Crystal  Space group  Functional  Remark  Total magnetic moment per atom [μB per atom]
MnZn  Pm3̄m  PBEsol  not the ground state  1.39